Computed values

crystal, space group, functional, remark, enthalpy of formation [eV per atom]
ScZrIrAg, F-43m, HSE, doubtful: it includes the strain energy of another functional's geometry, -0.62